Computed values

[HSE06 + SOC] monoclinic BiTeSe₃ [P2₁/m], holes: maximum S²σ/τ at 300 K = 0.24 ×10¹⁰ W/(m K² s)
[HSE06 + SOC] monoclinic Sr₂Sn₃O₈ [C2/m], holes: maximum S²σ/τ at 300 K = 13 ×10¹⁰ W/(m K² s), maximum S²σ/τ at 600 K = 21 ×10¹⁰ W/(m K² s), maximum S²σ/τ at 900 K = 24 ×10¹⁰ W/(m K² s)
[r2SCAN + SOC] monoclinic Bi₄Te₃Se₃ [Cm], holes (remark: The undoped crystal's own electrons and holes change the coefficient by 10 μV/K or more up to 10¹⁸ per cm³ at 300 K, up to 10¹⁹ at 600 K and up to 10²⁰ at 900 K, and the second set's often at heavier doping and lower temperature too. Those values, of which some even have their sign reversed, hang on the gap, and on giving electrons and holes the same relaxation time. r2SCAN usually makes a gap too narrow. HSE06 gives these bands a gap of 0.21 eV): maximum S²σ/τ at 900 K = 46 ×10¹⁰ W/(m K² s)
[HSE06 + SOC] FeAs2 [Pnnm], holes: maximum power factor divided by relaxation time at 300 K with a Seebeck coefficient magnitude of at least 100 μV/K = 24 ×10¹⁰ W/(m K² s)